Simulation summary

With r2SCAN+rVV10 shifted to the HSE06 gap, we obtain for Br₈KSbSr₂ [P2/m] a photon energy hν at the 1 per micron onset of direct absorption of 3.27 eV, a calculated optical absorption onset relative to E_g of 0.00 eV, a photon energy hν at the 10 per micron onset of direct absorption of 3.61 eV, a coefficient of direct absorption for 589 nm light of 0.00 per μm and a photovoltaic efficiency limit of a 0.5 μm film from direct optical transitions of 2.4 %.
Calculations on ferric arsenate [Imma] with r2SCAN+U shifted to the HSE06 gap yield a photon energy hν at the 1 per micron onset of direct absorption of 3.72 eV, a calculated optical absorption onset relative to E_g of 0.13 eV, a photon energy hν at the 10 per micron onset of direct absorption of 4.07 eV, a coefficient of direct absorption for 589 nm light of 0.00 per μm and a photovoltaic efficiency limit of a 0.5 μm film from direct optical transitions of 0.5 %.
Calculations on C9H6O7Sr [P-1] with r2SCAN+rVV10 shifted to the HSE06 gap yield a photon energy hν at the 1 per micron onset of direct absorption of 4.31 eV, a calculated optical absorption onset relative to E_g of 0.01 eV, a photon energy hν at the 10 per micron onset of direct absorption of 4.39 eV, a coefficient of direct absorption for 589 nm light of 0.00 per μm and a photovoltaic efficiency limit of a 0.5 μm film from direct optical transitions of 0.0 %.
Calculations on Zn₃(PO₄)₂·8H₂O [C2/m] with r2SCAN+rVV10 shifted to the HSE06 gap yield a photon energy hν at the 1 per micron onset of direct absorption of 7.30 eV, a calculated optical absorption onset relative to E_g of 1.11 eV, a photon energy hν at the 10 per micron onset of direct absorption of 8.28 eV, a coefficient of direct absorption for 589 nm light of 0.00 per μm and a photovoltaic efficiency limit of a 0.5 μm film from direct optical transitions of 0.0 %.
Calculations on KO₅Sr₂U [Immm] with r2SCAN+U shifted to the HSE06 gap yield a photon energy hν at the 1 per micron onset of direct absorption of 5.05 eV, a calculated optical absorption onset relative to E_g of 1.44 eV, a photon energy hν at the 10 per micron onset of direct absorption of 5.40 eV, a coefficient of direct absorption for 589 nm light of 0.00 per μm and a photovoltaic efficiency limit of a 0.5 μm film from direct optical transitions of 0.1 %.
With r2SCAN shifted to the HSE06 gap, we obtain for Zr3SnO8 [I-42m] a photon energy hν at the 1 per micron onset of direct absorption of 5.63 eV, a calculated optical absorption onset relative to E_g of 0.13 eV, a photon energy hν at the 10 per micron onset of direct absorption of 5.78 eV, a coefficient of direct absorption for 589 nm light of 0.00 per μm and a photovoltaic efficiency limit of a 0.5 μm film from direct optical transitions of 0.0 %.
With r2SCAN+U shifted to the HSE06 gap, we obtain for F₁₂Fr₂KMo₃ [R3̄m] a photon energy hν at the 1 per micron onset of direct absorption of 4.47 eV, a calculated optical absorption onset relative to E_g of 1.20 eV, a photon energy hν at the 10 per micron onset of direct absorption of 7.46 eV, a coefficient of direct absorption for 589 nm light of 0.00 per μm and a photovoltaic efficiency limit of a 0.5 μm film from direct optical transitions of 0.0 %.
Calculations on La₃MoO₆ [R3̄] with r2SCAN+U shifted to the HSE06 gap yield a photon energy hν at the 1 per micron onset of direct absorption of 3.11 eV, a calculated optical absorption onset relative to E_g of 0.25 eV, a photon energy hν at the 10 per micron onset of direct absorption of 4.40 eV, a coefficient of direct absorption for 589 nm light of 0.00 per μm and a photovoltaic efficiency limit of a 0.5 μm film from direct optical transitions of 3.4 %.
Calculations on Ba₃O₄Zn [R3̄c] with r2SCAN shifted to the HSE06 gap yield a photon energy hν at the 1 per micron onset of direct absorption of 3.78 eV, a calculated optical absorption onset relative to E_g of 0.30 eV, a photon energy hν at the 10 per micron onset of direct absorption of 5.02 eV, a coefficient of direct absorption for 589 nm light of 0.00 per μm and a photovoltaic efficiency limit of a 0.5 μm film from direct optical transitions of 0.6 %.
With r2SCAN+rVV10 shifted to the HSE06 gap, we obtain for CsHgLiS₂ [Cmme] a photon energy hν at the 1 per micron onset of direct absorption of 3.83 eV, a calculated optical absorption onset relative to E_g of 0.34 eV, a photon energy hν at the 10 per micron onset of direct absorption of 4.06 eV, a coefficient of direct absorption for 589 nm light of 0.00 per μm and a photovoltaic efficiency limit of a 0.5 μm film from direct optical transitions of 0.3 %.
Calculations on Ba₂CdI₂O₂ [C2/m] with r2SCAN+rVV10 shifted to the HSE06 gap yield a photon energy hν at the 1 per micron onset of direct absorption of 4.61 eV, a calculated optical absorption onset relative to E_g of 0.18 eV, a photon energy hν at the 10 per micron onset of direct absorption of 4.97 eV, a coefficient of direct absorption for 589 nm light of 0.00 per μm and a photovoltaic efficiency limit of a 0.5 μm film from direct optical transitions of 0.0 %.
With r2SCAN shifted to the HSE06 gap, we obtain for orthorhombic BaH₄O₈P₂ a photon energy hν at the 1 per micron onset of direct absorption of 8.36 eV, a calculated optical absorption onset relative to E_g of 0.79 eV, a photon energy hν at the 10 per micron onset of direct absorption of 9.13 eV, a coefficient of direct absorption for 589 nm light of 0.00 per μm and a photovoltaic efficiency limit of a 0.5 μm film from direct optical transitions of 0.0 %.